r2SCAN+U gives FeSn2F6 (P1) a formation enthalpy of -2.42 eV per atom.
r2SCANh predicts that monoclinic Cu2SiS3 (Cc) has a formation enthalpy of -0.60 eV per atom.
r2SCAN+rVV10 predicts that Tl2NiMn2O6 (R-3) has a formation enthalpy of -1.58 eV per atom.
HSEsol gives kesterite Cu2ZnSiTe4 a formation enthalpy of -0.30 eV per atom.
r²SCAN gives CsBaNb2S6 (P-3m1) a formation enthalpy of -1.53 eV per atom.
r²SCAN gives V5Co4Ge4 (I-42m) a formation enthalpy of -0.28 eV per atom.
When Sb2O3 (Fd-3m) is measured, the formation enthalpy is -1440 kJ/mol for Sb4O6 (cubic, single crystal, 298 K). r2SCAN+D4 gives antimony trioxide (Sb2O3) (Fd-3m) a formation enthalpy of -1.43 eV per atom.
r²SCAN gives L12 CrNi3 (Pm-3m) a formation enthalpy of 0.02 eV per atom.
r2SCANh gives SrY2TiO6 (P2_1) a formation enthalpy of -3.61 eV per atom.
r²SCAN predicts that K2Be5H12 (Cm) has a formation enthalpy of -0.18 eV per atom.
GGA-PBE predicts that SrNi5As3 (Cmcm) has a formation enthalpy of -0.52 eV per atom.
GGA-PBE predicts that LaC4 (Pbam) has a formation enthalpy of 0.07 eV per atom.
r²SCAN gives LiInSnO4 (Imma) a formation enthalpy of -1.92 eV per atom.
r2SCAN+U+rVV10 gives CoTcCl5 (C2/m) a formation enthalpy of -0.95 eV per atom.
GGA-PBE predicts that Ca2Zr3Ni5Sb5 (Imm2) has a formation enthalpy of -0.72 eV per atom.
In experiments on Mg2CoH5 (P4/nmm), the formation enthalpy is -215 kJ/mol, or -0.279 eV/atom. r2SCAN+rVV10 gives Mg2CoH5 (I4mm) a formation enthalpy of -0.30 eV per atom.
As measured, ZrCl4 (P2/c) has a formation enthalpy of -233 kcal/mol (298 K). r2SCAN+D4 predicts that ZrCl4 (P2/c) has a formation enthalpy of -2.16 eV per atom.
r²SCAN gives Fe2RhSi (R-3m) a formation enthalpy of -0.40 eV per atom.
r2SCAN+rVV10 predicts that LaCoSi (P4/nmm) has a formation enthalpy of -0.65 eV per atom.
Experimentally, CdTiO3 (R-3) has a formation enthalpy of -1186.6 kJ/mol (hexagonal, 298 K). vdW-DF-cx predicts that rhombohedral cadmium titanate has a formation enthalpy of -2.40 eV per atom.
r2SCAN+U gives Rb7Mn8F23 (Amm2) a formation enthalpy of -3.00 eV per atom.
r²SCAN predicts that NpPt2GeSi (P4/nmm) has a formation enthalpy of -0.92 eV per atom.
r2SCAN+rVV10 predicts that cesium calcium chloride (CsCaCl3) (Cmcm) has a formation enthalpy of -2.66 eV per atom.
GGA-PBE predicts that Ho3FeAl3Si2 (P-62m) has a formation enthalpy of -0.65 eV per atom.